First-principles data

CrFe2P3 (P21/c)
functional: r²SCAN
K0: 154 GPa

tetragonal Pt₃PdMn₄ (I4/mmm)
functional: r²SCAN
exothermicity of the F₂ uptake reaction: 7.72 eV per molecule
first-step gravimetric F₂ capacity: 2.1 %

cubic Ni₄N (tetranickel nitride) (Pm3̄m), (111) surface
functional: r²SCAN
surface energy: 1.9 J/m^2

Cr2UO6 (P-31m), transition: Néel
functional: HSE06 fit to orders
T_N^MF (HSE06, energy mapping): 200 K
Curie-Weiss temperature from HSE06 energy mapping: -181 K
magnon bandwidth from HSE06 energy mapping: 36 meV
HSE06 magnon velocity vm by the energy-mapping method: 10.8 km/s

orthorhombic W₂AlCuN₄ (Pnnm)
functional: r²SCAN
K0: 302 GPa

cubic Na₂RbP (Fm3̄m), (111) surface
functional: r²SCAN
surface energy: 0.3 J/m^2

Ba3RuO5 (Cmmm)
functional: r²SCAN
volume per atom: 17 Å^3/atom

tetragonal Rh₂BaGe₂As₄ (I4/mcm)
functional: r²SCAN
enthalpy of formation: -0.5 eV/atom

triclinic K₂SiC₂₃NPF₁₂ (P1)
functional: r2SCAN+rVV10
enthalpy of formation: -1.2 eV/atom

HSi2O3F3 (P3), (0001) surface
functional: r²SCAN
surface energy: 0.2 J/m^2

orthorhombic Fe₃Sr₂PoO₆ (Fmm2)
functional: HSE
theoretical band gap: 2.3 eV

tetragonal Ni₄CuSe₅ (I4/mmm)
functional: r2SCAN+rVV10
largest atomic magnetic moment: 0.62 μ_B
μ_0M_s: 0.00 T
spin polarization ratio at the Fermi energy (absolute value): 0.00 %
ferromagnetic stabilization energy relative to the lowest competing magnetic order: -6 meV per magnetic atom

Sc6ZnGaC2 (Fm-3m)
functional: r²SCAN
enthalpy of formation: -0.6 eV/atom

ZrNbSi (Pnma), (103) surface
functional: r²SCAN
surface energy: 2.4 J/m^2

cubic AlGaPt (F4̄3m)
functional: GGA-PBEsol
magnetic moment: 0.0 μ_B/atom

monoclinic W₂InYN₆ (C2/c)
functional: r²SCAN
volume per atom: 15 Å^3/atom

FeRu2B (P63/mmc), (21-30) surface
functional: r²SCAN
work function: 4.3 eV

MoFe3Al6Si2 (C222), (011) surface
functional: r²SCAN
surface energy: 1.8 J/m^2

In4WO5 (P21/c)
functional: r²SCAN
density ρ: 7.26 g cm⁻³
decomposition energy (negative if stable): 44 meV per atom
E_coh: 4.69 eV/atom
total density of states (TDOS) at EF: 0.11 per eV per atom

orthorhombic Sc₂MnBaS₅ (Pbam)
functional: r²SCAN
magnetic moment: 0.0 μ_B/atom

α-strontium bromide
functional: r²SCAN
K0: 24 GPa

trigonal InGe₂ (P3̄m1)
functional: r²SCAN
magnetic moment: 0.0 μ_B/atom

Fe5SiB2 (I4/mcm), (112) surface
functional: GGA-PBEsol
surface energy: 2.8 J/m^2

trigonal Nb₃YC₃ (P3̄1m)
functional: r²SCAN
magnetic moment: 0.0 μ_B/atom